[rev-vdW-DF2] reaction Ir(MeCp)(cod)* → Ir(cyclo[CCH2CH2CHCHCH2CH2CH])(MeCp)* + H* on Ir(211) precovered with 7.7 O per nm², 1.82 nm² cell, cod: 1,5-cyclooctadiene (remark: this method missed its lab check on clean surfaces' barriers; an adsorbed state may be short-lived): barrier height from the adsorbed reactant to the transition state = 1.95 eV
[rev-vdW-DF2] clean anatase TiO2(101) surface, ordered monolayer of the thiol C11H25NS (R-SH → RS* + H*, R = 11-aminoundecyl, H* on a surface anion), Γ = 5.17 molecules nm⁻², 2/cell (remark: this kind of calculation missed its lab check; protons moved, so the layer isn't quite the equation's product): adlayer thickness from the outermost atom of the uncoated surface to that of the adsorbates, disregarding hydrogen = 15.0 Å
[optB88-vdW on rev-vdW-DF2 geometries] bare RuAl(110), ordered monolayer of the phosphonic acid C10H6F17O3P (R-PO(OH)2 → RPO3H* + ½ H2, R = 1H,1H,2H,2H-perfluorodecyl) (remark: this kind of calculation missed its lab check; r2SCAN+rVV10's magnetism here may be an artefact): most stable coverage by energy per molecule (among 2.28, 2.66 and 3.19) = 3.19 molecules/nm²
[r2SCAN+rVV10//rev-vdW-DF2] the reaction Cu(hfac)(cod)(g) + 3/2 [Al(CH3)2Cl]2(g) + 10 H2(g) → CuAl(s) + 2 Al(CH3)3(g) + cod(g) + CH3CCH(g) + C2H4(g) + 3 HCl(g) + 2 H2O(g) + 6 HF(g), cod: 1,5-cyclooctadiene, hfac: hexafluoroacetylacetonate (remark: this method missed its lab check, putting depositions too far uphill): reaction energy without zero-point or thermal corrections = 2.78 eV, ΔG at 200 °C with each gas at 1 bar = -0.09 eV, ΔG at 300 °C with each gas at 1 bar = -0.88 eV, ΔG at 400 °C with each gas at 1 bar = -1.65 eV
[PBEsol with a finer k-mesh on r2SCAN+rVV10 geometries] ferroelectric Pca2_1 Hf0.5Zr0.5O2(001) film sandwiched between O-terminated IrO2(100) electrodes under short-circuit conditions, 8 cation planes thick, ordered alloy, rutile IrO2 strained to fit the film, abrupt single-domain model, polarization counted from cubic fluorite, with 1 O removed for each outermost cation at its top interface, polarized away from the top interface (remark: not checked against measurements; an electrode reconstructed; the reference film became distorted at an interface; includes any change in the interface's reconstruction): ΔE vs. stoichiometric interface (ref. O2, 0 K, no correction) = 3.00 eV per O removed
[DD-r2SCAN] bixbyite Y2O3, germanium-on-yttrium substitution, at the Y site with 6 O neighbors (average distance 2.28 Å), spin moment 0 μB in the -1 charge state and 1 μB in the -2 charge state, with the -1 charge state in a metastable structure (remark: one vibration describes it poorly; the carrier changes its orbital on the way; the host also self-traps holes; such barriers missed their lab check, and real ones can be far lower): Marcus barrier height for hole trapping at the defect with charge -2 = 2.43 eV
[r²SCAN] In-Ga-Zn oxide (amorphous, 2:1:3 metal atomic ratio), O atom (bonded to 2 In and 1 Zn; 3.53 Å from the defect) at an O vacancy holding two H (charge 0; as two H on metals; the missing O was bonded to 4 In; nearest metals In at 2.2 Å, In at 2.3 Å, In at 2.4 Å, In at 2.8 Å and Zn at 3.0 Å) (remark: not checked against measurements; a learned potential made the glass; with the core hole its sign may differ): ΔE_B(O 1s, initial state) with respect to the pristine-film O average = -0.46 eV, O 1s binding energy shift without final-state effects, relative to the same atom in the absence of the defect = 0.06 eV
[r²SCAN] hexagonal Ru (P63/mmc), B-C interstitial pair, 96-site supercell, B–C distance 4.28 Å, no shared host neighbors, B coordinated by 6 Ru and C by 6 Ru (remark: not checked against measurements; may not be converged with the cell's size): pair binding energy (positive when binding is favorable) = 0.042 eV
[r²SCAN] In-Ga-Zn oxide (amorphous, 1:3:6 metal atomic ratio), O atom (bonded to 1 Ga and 2 Zn; 3.37 Å from the defect) at interstitial H (charge -1; as a hydroxyl; nearest metals Ga at 2.5 Å, Zn at 2.5 Å, In at 3.0 Å, In at 3.0 Å and Ga at 3.0 Å) (remark: not checked against measurements; a learned potential made the glass; it may ionize in a larger cell; metals trap two of the electrons, and in HSE06 such forms are almost never as stable as charge +1; without the cell's charged background, about 0.2 eV higher per unit of positive charge; with the core hole its sign may differ): ΔE_B(O 1s, initial state) with respect to the pristine-film O average = -0.23 eV, O 1s binding energy shift without final-state effects, relative to the same atom in the absence of the defect = -0.04 eV
[HSE06-D3(BJ)//r2SCAN+rVV10] clean (111)A surface of InP with 2×2 reconstruction, reaction GaCl(g) → GaCl* (adsorption of a growth species), A = 1.80 nm² per surface cell (remark: not checked against measurements): adsorption energy E_ads (negative if bound) = -1.58 eV
[GGA-PBEsol] amorphous Al2O3 surface model (OH coverage = 7.2 nm⁻²), band of the Al-O stretch of OH bonded to Al (mixed with the motion of the slab's own bonds; the higher in wavenumber of 2 such; one mode per cell) at the reacting site before the step O-H* + HfCl4 → O-HfCl3* + HCl, in-plane cell area of 1.1 nm² (remark: one small patch, and a learned potential made the glass; other bonds also changed, which the equation doesn't show): mean length of the bonds involved in the stretch = 1.726 Å
[HSE06 ΔSCF on r2SCAN geometries] amorphous In-Ga-Zn oxide (In:Ga:Zn = 4:1:1), O atom (neighbours Zn at 1.96 Å (which has 4 O), In at 2.13 Å (5 O), In at 2.16 Å (4 O), In at 2.24 Å (5 O); 2.76 Å from the defect) at an O vacancy holding one H (charge +1; as H on metal; the missing O was bonded to 3 In; nearest metals In at 2.1 Å, In at 2.2 Å, In at 2.2 Å, In at 3.0 Å and In at 3.5 Å) (remark: not checked against measurements; a learned potential made the glass; without the cell's charged background, about 0.2 eV higher per unit of positive charge): O 1s core-level binding energy shift relative to the O average in the defect-free film = 1.01 eV
[PBEsol on r2SCAN+rVV10 geometries] a shorted capacitor of polar (Pca21) Hf0.5Zr0.5O2 (111) between Pt(111) electrodes, 6 cation planes thick, ordered alloy, fcc Pt strained to fit the film, abrupt single-domain model, polarization counted from cubic fluorite, with Al in place of all the outermost cations and 1/2 O removed for each outermost cation at its top interface, at the top electrode (remark: the same calculation in r2SCAN+rVV10 missed its lab check; an electrode reconstructed; includes any change in the interface's bonding): change in electron Schottky barrier height on polarization reversal (P away from minus toward the electrode) = -0.46 eV
[r²SCAN] cubic Cu (Fm-3m), substitutional Zr-F pair (both on Cu sites), supercell size: 108 sites: pair separation r(Zr–F) for the most stable structure identified = 2.05 Å
[HSE] baddeleyite-type HfO2, silicon–tungsten defect pair (Si_Hf–W_Hf), charge 0, spin 1, about C1 symmetry, nucleus: O with 1 W at 2.03 Å and 2 Hf at 2.03 to 2.12 Å, 2.03 Å from the atom with the most spin: principal component of A(¹⁷O) with the smallest absolute value = 2.26 MHz, ¹⁷O A-tensor eigenvalue of intermediate magnitude = -3.23 MHz, oxygen-17 hyperfine interaction tensor eigenvalue farthest from zero = 7.18 MHz, A_iso^core(¹⁷O) = 2.37 MHz
[ωB97X-D3(BJ)] the transition state of the gas-phase protolysis SiClI(CH3)2 + HI → SiClI2CH3 + CH4, singlet path: unsigned imaginary frequency ν_i = 354 cm^-1, Si···H separation in the additional bonding contact between the reactants = 1.81 Å, Si-H Mayer bond order (extra bond between the reactants) = 0.20, Hirshfeld partial charge summed over the first reactant's atoms = 0.29 e
[r²SCAN] a-InGaO (In:Ga = 2:1), O atom (bonded to 3 In and 1 Ga; 2.62 Å from the defect) at an O vacancy (charge +2; the missing O was bonded to 2 In and 1 Ga; nearest metals In at 2.2 Å, In at 2.2 Å, Ga at 2.9 Å, In at 3.1 Å and Ga at 3.2 Å) (remark: such values missed their lab check; a learned potential made the glass): electric quadrupole coupling constant C_Q of the O-17 nucleus = -2.78 MHz, quadrupolar asymmetry parameter η_Q = 0.77
[RPBE//rev-vdW-DF2] the reaction SiH2I2* → SiH2I* + I* on Si-terminated C54-TiSi2(111) precovered with 15.4 F per nm², 1.36 nm² cell (remark: the layer has a lower arrangement that the search missed; the surface itself rearranges; counts from the reactant's rearranged layer; the top may be too high, as its layer is in a higher form than the reactant's; may include a further rebuilding of the surface): apparent activation energy relative to the gas-phase reactant = 3.22 eV
[r2SCAN+rVV10] wurtzite Al0.67Sc0.33N (0001) film on a Pt(111) bottom contact and under a Pd(111) top contact, electrodes shorted, 8 cation planes thick, ordered alloy with zigzag chains of the rarer cation, fcc Pt and fcc Pd strained to fit the film, abrupt single-domain model (remark: not checked against measurements): difference in average electron barrier height of the two interfaces (polarization up minus down) = -0.29 eV, E_up − E_down per unit area = 0.17 J/m², top-electrode voltage needed to cancel the built-in energy bias between the two polarities, to first order = -0.08 V
[DD-PBE0] O interstitial in amorphous Ga-Zn-O (Ga:Zn = 1:2) (remark: a learned potential made the glass; not checked against measurements, and a related check on crystals missed): σ[ε(0/-2)], site-to-site = 0.19 eV, RMS deviation of E(0/-2) − E_V from its site average = 0.20 eV
[r2SCAN+rVV10] amorphous La2Si2O7, one H2O molecule, at one cell's bottleneck, in a ring of 2 La, 4 Si and 6 O atoms, centred 1.7 Å from the nearest atom of the undisturbed glass, closest contact H to O 1.52 Å, at the transition state (remark: a learned potential made the glass; for the intact gas, which may also react with the glass; a lower path may be missing): 7th highest harmonic vibrational wavenumber of the guest in the rigid glass = 400 cm^-1, 8th highest harmonic vibrational wavenumber of the guest in the rigid glass = 360 cm^-1
[r2SCAN ΔSCF on r2SCAN+rVV10 geometries] hydroxylated (111) surface of MgO with a bridging OH coverage of 13.1 nm⁻², O atom (in C5H7O2, which has no bond to the surface; bonded to C; accepting 2 H bonds from O; one of 2 alike) of reacted acetylacetone (enol) (split into C5H7O2 (with no bond to the surface) and H (on O)), areal coverage of 1.09 per square nanometer (remark: not checked against measurements; other products may be lower): O 1s XPS chemical shift from O bound to C in gas-phase acetylacetone (Hacac) = -2.75 eV, initial-state part of the O 1s shift (relative to O bonded to C in gaseous Hacac) = -1.74 eV, final-state (screening) contribution to the O 1s core-level binding-energy shift relative to O bonded to C in gaseous Hacac = -1.01 eV
[ωB97M-V with measured sublimation enthalpies and rev-vdW-DF2's formation energy of the solid] reaction 3/2 ScCp2Cl(g) + 11/2 SiH2I2(g) → ScSi(s) + 1/2 ScCl3(g) + 2 SiHI3(g) + 5/2 SiI2(g) + 15/2 C2H2(g) + 9/2 H2(g) (remark: this method missed its lab check): ΔH_298K for the reaction = 20.47 eV
[HSE06-D3(BJ)//r2SCAN+rVV10] H/Ge(111) at a coverage of one H on every top-layer Ge atom, etch step (*Ge)SiCl3 → *GeCl + SiCl2(g) (SiCl2 leaving), simulation cell of 1.25 nm² (remark: its k-points omit Γ, so the gap may be too wide; the saddle covers only part of the step): computed HOMO–LUMO gap of the thin slab at the transition state, including surface states = 1.63 eV
[PBEsol on HSE06 geometries] h-BN (P63/mmc), Be on B's site next to a vacancy of N, at the measured lattice, charge -1, spin 1/2, about C2v symmetry, nucleus: B with 2 N at 1.47 to 1.52 Å, with the most spin, mean of 2 alike: ¹¹B Fermi contact term A_iso = 10.5 MHz, A_dip(¹¹B) (A∥ = A_iso + 2A_dip) = 16.0 MHz, ¹¹B quadrupolar coupling constant C_Q = 1.75 MHz, Voronoi spin population of the atom = 0.269 electrons
[GGA-PBEsol] a single Bi adatom on Ag(100) (remark: the same calculation in r2SCAN+rVV10 missed its lab check on barriers): adatom migration barrier for hopping in the most favourable direction = 0.684 eV, activation energy for adatom exchange with a surface atom = 0.780 eV
[r2SCAN+rVV10] ferroelectric Pca2_1 Hf0.5Zr0.5O2(001) film sandwiched between Ta-terminated TaN(111) electrodes under short-circuit conditions, 8 cation layers thick, ordered alloy, rock-salt TaN strained to match the film, abrupt interfaces, single domain, polarization referenced to cubic fluorite, 1/2 extra F per outermost cation at the top interface, polarization pointing away from that interface (remark: not checked against measurements; an electrode reconstructed): out-of-plane polarization ratio P_mid-film/P_bulk = 107 %
[optB88-vdW//rev-vdW-DF2] the reaction Al(Me-amd)Cl* → Al(Me-amd)* + Cl* on Al/Cu-terminated θ-CuAl2(101), Me-amd: N,N'-dimethylacetamidinate (remark: this method puts whole depositions too far uphill): surface reaction energy ΔE, each adsorbate in its own cell = 0.21 eV
[LAK on r2SCAN geometries] a-GaZnO (Ga:Zn = 1:5), O atom (bonded to 4 Zn; 3.77 Å from the defect) at an O vacancy (charge +2; the missing O was bonded to 4 Zn; nearest metals Zn at 2.0 Å, Zn at 2.2 Å, Zn at 2.6 Å, Zn at 2.9 Å and Zn at 3.3 Å) (remark: such values missed their lab check; a learned potential made the glass; the sign means little, as η is near 1): electric quadrupole coupling constant C_Q of the O-17 nucleus = -1.39 MHz
[r2SCAN ΔSCF on r2SCAN+rVV10 geometries] bare NiSi(010), in the setting Pnma, whose b is the shortest axis, O atom (bonded to C; O-C 1.14 Å) of intact adsorbed Ni(CO)4, coverage 0.89 per nm² (remark: its lab check passed, but had no case like this; the thin slab distorts; the surface is metastable, as it has a lower form; partly dissociated, with a bond stretched by over 18%; at best metastable, as a reacted form is lower; a charge-transfer final state, so the main line may lie higher): O 1s core-level binding energy (CLBE, Fermi-level reference, aligned to one measured peak) = 533.22 eV
[HSE] alpha-quartz GeO2, nitrogen–hydrogen defect pair (N_O–H_i), charge +1, spin 1/2, about C1 symmetry, nucleus: N with 1 H at 1.04 Å and 2 Ge at 1.91 to 1.92 Å, part of the defect and with the most spin: smallest-magnitude principal value of the ¹⁴N hyperfine tensor = -2.96 MHz, ¹⁴N HFC principal value A_ii (second largest in magnitude) = -3.86 MHz, largest-magnitude principal value of the ¹⁴N hyperfine tensor = 128 MHz, core contribution to A_iso(¹⁴N) = -44.1 MHz
[GGA-PBEsol] α-cristobalite SiO2(101) with 4.9 single silanols per nm², band of the O-H stretch of OH bonded to In (2 modes per cell) at the reacting site before the step In-O-H* + HfCl4 → In-O-HfCl3* + HCl (earlier: InMe3 binds at O-H and loses Me as CH4, then H2O replaces the grafted group's Me with OH, releasing CH4 (twice)), 1.6 nm² cell (remark: not checked against measurements; rough, from few k-points): I_IR per cell (in-plane, x + y) = 110 km/mol